Calculations on B4TeO8 (C2/c, monoclinic) (evaluated at temperature T = 600 K) with r²SCAN yield an a-axis κ_ph within one 100 nm crystallite of 3.6 W/(m·K), a lattice thermal conductivity κ_L of an individual 100 nm crystallite along the b axis of 4.5 W/(m·K) and a lattice thermal conductivity along the c axis within a single 100 nm grain of 4.5 W/(m·K).
With r²SCAN+U, we obtain for WFe2Ba3O9 (P63mc, hexagonal) (evaluated at temperature T = 300 K) an a-axis κ_ph within one 100 nm crystallite of 2.2 W/(m·K), a lattice thermal conductivity κ_L of an individual 100 nm crystallite along the b axis of 2.2 W/(m·K) and a lattice thermal conductivity along the c axis within a single 100 nm grain of 2.1 W/(m·K).
Calculations on CsCr5Se8 (C2/m) (at 600 K) with r²SCAN yield an a-axis κ_ph within one 100 nm crystallite of 1.0 W/(m·K), a lattice thermal conductivity κ_L of an individual 100 nm crystallite along the b axis of 2.5 W/(m·K) and a lattice thermal conductivity along the c axis within a single 100 nm grain of 0.79 W/(m·K).
With r²SCAN, we obtain for HoLiO2 (P21/c, monoclinic) (evaluated at temperature T = 300 K) an a-axis κ_ph within one 100 nm crystallite of 4.4 W/(m·K), a lattice thermal conductivity κ_L of an individual 100 nm crystallite along the b axis of 4.3 W/(m·K) and a lattice thermal conductivity along the c axis within a single 100 nm grain of 3.9 W/(m·K).